DFT results

LDA gives a neutral Se-site vacancy (V$_\text{Se}$) (next to 3 Bi and 3 Sb) in a sheet of BiSbSe$_{3}$ (35-atom cell) an E$_{vac}$ − E$_{CBM}$ of 4.7 eV.